First-principles data

| formula | symmetry | theory | result | experiment |
|---|---|---|---|---|
| YIF2 | P-3m1 | HSE06 | calculated band gap 3.62 eV | - |
| Hf2Ta2Pb2C3 | R-3m | r²SCAN | calculated band gap 0.00 eV | - |
| Pt₂OsMo₃ | P2₁/m | r²SCAN | density 16.03 g/cm³; energy above competing phases -29 meV/atom; cohesive energy 6.31 eV/atom; states at Fermi level 0.54 per eV per atom | - |
| Nb₃TaC₄ | Cmmm | r²SCAN | bulk modulus 319 GPa | - |
| Ta₂Sc₅N₈ | Cmcm | r²SCAN | bulk modulus 235 GPa | - |
| danburite (CaSi₂B₂O₈) | - | r²SCAN | magnetic moment 0.00 μB per atom | - |
| GeS2 | Ibam | HSE06 | calculated band gap 3.03 eV | GeS2 (phase not stated): band gap 3.4 eV |
| MgZn2Be2Te5 | I-4m2 | r²SCAN | volume 27.1 Å³ per atom | - |